First-principles data

| Compound | Symmetry | Functional | Result |
|---|---|---|---|
| Sc₂ZrInN | P4/mmm | r2SCAN | field gradient Vzz (Sc) -6.88 ×10²¹ V/m²; field gradient's asymmetry (Sc) 0.37; quadrupole coupling size (Sc) 36.6 MHz; highest NQR line (Sc) 7.73 MHz; field gradient Vzz (Zr) -17.5 ×10²¹ V/m²; field gradient's asymmetry (Zr) 0.00 |
| Chevrel phase YbMo₆Se₈ | - | r2SCAN | magnetisation 0.016 T; spin polarisation at Fermi level -35 % |
| La₂YAu | P4mm | r2SCAN | mean Bader charge (La) 0.34 e; mean Bader charge (Y) 1.14 e; mean Bader charge (Au) -1.83 e |
| C₂₁H₃₄O₄SSi | P1 | HSE06 | calculated band gap 4.9 eV |